cuprite (Cu₂O), Li incorporated on the Cu sublattice (Li_Cu) by DD-RSH-CAM → distance between Li and its nearest neighbor O in the 0 charge state 1.77 Å, displacement of Li from the lattice site in charge state 0 0.01 Å
ZnInGaO₄ (#160), Li incorporated on the Zn sublattice (Li_Zn) by hybrid DFT (HSE06) (remark: this charge state isn't settled) → distance between Li and its nearest neighbor O in the +2 charge state 1.87 Å, displacement of Li from the lattice site in charge state +2 0.51 Å, distance between Li and its nearest neighbor O in the -1 charge state 1.99 Å, displacement of Li from the lattice site in charge state -1 0.01 Å
fluorite CeO₂, Li interstitial (Liᵢ) by hybrid DFT (HSE06) (remark: this charge state isn't settled) → distance between Li and its nearest neighbor O in the 0 charge state 2.31 Å
cubic Dy₂O₃, Li interstitial (Liᵢ) by DD-RSH-CAM (remark: this charge state isn't settled) → distance between Li and its nearest neighbor O in the -1 charge state 1.80 Å
m-ZrO₂, Li interstitial (Liᵢ) by hybrid DFT (HSE06) (remark: this charge state isn't settled) → distance between Li and its nearest neighbor O in the +1 charge state 1.80 Å, distance between Li and its nearest neighbor O in the -1 charge state 1.82 Å
cubic Sc₂O₃, Li interstitial (Liᵢ) by hybrid DFT (HSE06) → distance between Li and its nearest neighbor O in the +1 charge state 1.78 Å, distance between Li and its nearest neighbor O in the 0 charge state 1.76 Å
alpha-TeO2 (P41212), interstitial Li by DFT (r2SCAN) → distance between Li and its nearest neighbor O in the +1 charge state 1.85 Å
α-Al2O3 (R-3c), Li on Al's site by DFT (r2SCAN) → distance between Li and its nearest neighbor O in the -1 charge state 1.83 Å, displacement of Li from the lattice site in charge state -1 0.26 Å